CH3F adsorbed on Ir(100) by detailed balance with unit sticking on r²SCAN+rVV10//rev-vdW-DF2 (remark: the same calculation in rev-vdW-DF2 missed its lab check on binding energies) => log10 of the desorption rate constant in s⁻¹ (200 °C) 11.0, log10 of the desorption rate constant in s⁻¹ (300 °C) 11.4, log10 of the desorption rate constant in s⁻¹ (400 °C) 11.7
CH2CHCCH adsorbed on Al-terminated NiAl(100) by detailed balance with unit sticking on rev-vdW-DF2 (remark: this method missed its lab check on binding energies) => log10 of the desorption rate constant in s⁻¹ (200 °C) -21.2, log10 of the desorption rate constant in s⁻¹ (300 °C) -14.1, log10 of the desorption rate constant in s⁻¹ (400 °C) -9.2
EtCpH adsorbed on Al/Ru-terminated RuAl(110), EtCpH: 1-ethylcyclopentadiene by detailed balance with unit sticking on rev-vdW-DF2 (remark: this method missed its lab check on binding energies) => log10 of the desorption rate constant in s⁻¹ (200 °C) -4.1, log10 of the desorption rate constant in s⁻¹ (300 °C) -0.1, log10 of the desorption rate constant in s⁻¹ (400 °C) 2.7
Al(N(CH3)2)2(CH3) adsorbed on Al-terminated D023-ZrAl3(110) by detailed balance with unit sticking on r²SCAN+rVV10//rev-vdW-DF2 (remark: the same calculation in rev-vdW-DF2 missed its lab check on binding energies) => log10 of the desorption rate constant in s⁻¹ (200 °C) -10.8, log10 of the desorption rate constant in s⁻¹ (300 °C) -5.4, log10 of the desorption rate constant in s⁻¹ (400 °C) -1.6
AlH2Cp adsorbed on Al/Cu-terminated η2-CuAl(001) (axes b < c < a) by detailed balance with unit sticking on optB88-vdW//rev-vdW-DF2 (remark: the same calculation in rev-vdW-DF2 missed its lab check on binding energies) => log10 of the desorption rate constant in s⁻¹ (200 °C) -4.9, log10 of the desorption rate constant in s⁻¹ (300 °C) -1.0, log10 of the desorption rate constant in s⁻¹ (400 °C) 1.7
CH3C(CH3)NH on Hf/N-terminated HfN(100) by detailed balance with unit sticking on RPBE//rev-vdW-DF2 (remark: the same calculation in rev-vdW-DF2 missed its lab check on binding energies) => log10 of the desorption rate constant in s⁻¹ (200 °C) 9.0, log10 of the desorption rate constant in s⁻¹ (300 °C) 10.5, log10 of the desorption rate constant in s⁻¹ (400 °C) 11.6
CH2CH2CH2CHCH ring adsorbed on Pt(111) by detailed balance with unit sticking on rev-vdW-DF2 (remark: this method missed its lab check on binding energies) => log10 of the desorption rate constant in s⁻¹ (200 °C) 0.6, log10 of the desorption rate constant in s⁻¹ (300 °C) 3.6, log10 of the desorption rate constant in s⁻¹ (400 °C) 5.7
MoH2Cp2 adsorbed on Mo(110) by detailed balance with unit sticking on optB88-vdW//rev-vdW-DF2 (remark: the same calculation in rev-vdW-DF2 missed its lab check on binding energies; an adsorbate's ring lies on the surface, and has nearly left its metal; some starts fell apart, so it may be short-lived) => log10 of the desorption rate constant in s⁻¹ (200 °C) -30.4, log10 of the desorption rate constant in s⁻¹ (300 °C) -22.0, log10 of the desorption rate constant in s⁻¹ (400 °C) -16.2